When the (100) surface of NaAgIn2Te4 in I-42m (12.8 Å film) is calculated with r²SCAN+rVV10, the electron affinity is 4.22 eV.

We ran DFT (r2SCAN) on the neutral point defect Rh_Cu in RhCu in I4_1/amd (32-site supercell) and found that its density of states within about 0.4 eV of the Fermi level is 1.119 states/eV per atom.

We ran hybrid DFT (HSE06) on the (11-20) surface of Ti2Fe3Sb2 in R3m (4.2 Å film) and found that its calculated smallest direct gap is 0.631 eV.

We ran DFT (r2SCAN) on ordered Hf0.5Zr0.5Si in Pmc2_1 and found that its density is 7.836 g/cm³, its mean distance to the nearest neighbour is 2.588 Å, its mean distance from Hf to its 7 nearest neighbours is 2.765 Å and its mean distance from Zr to its 7 nearest neighbours is 2.768 Å.

When Fe3Co6Ni4Pd2 in Cm is calculated with MACE-MPA-0 (machine-learned potential), the volume is 11.9 Å³/atom.

When BaSrZrS2Te2 in Cmcm is calculated with PET-OMat-S+D3(BJ) (machine-learned potential), the bulk modulus is 49 GPa.

We ran r²SCAN+D3(BJ) on the neutral point defect V_La (site 2 of 3) in La3YO6 in P-6m2 (30-site supercell) and found that its net spin moment of the cell is 2.902 μB and its largest spin moment on one atom is 0.290 μB.

When the neutral point defect V_S (site 2 of 3) in Ti4PdS8 in C2/m (26-site supercell) is calculated with HISS, the density of states within about 0.4 eV of the Fermi level is 0.305 states/eV per atom.